DFT results

formula; method; shortest C–Nb bond length between adsorbate and surface [Å]; carbon–oxygen bond length in the adsorbate [Å]
CO on Si-terminated NbSi2(10-12); rev-vdW-DF2; 2.13; 1.16